Computed values

With SevenNet-0 (machine-learned potential), we obtain for ZnNiGe (Pmmm) a compression modulus of 113 GPa.